DFT results

When BaMg2O3 [#71] is calculated with a calculation of Ce³⁺'s light (r2SCAN+U ΔSCF and a learned potential's force constants), the bandwidth of each component of the Ce³⁺ emission doublet at 300 K is 183 meV.